Task: estimate the rev-vdW-DF2 result for the reaction CH2C(O)CHC(O)O* → CHC(O)CHC(O)O* + H* on Rh(100).
Answer: C-H distance in the transition state (breaking bond) 1.61 Å, magnitude of the transition state's imaginary frequency (rigid slab) 804 cm-1, net Bader charge on the adsorbate in the transition state -1.17 e and zero-point correction to the forward barrier -0.16 eV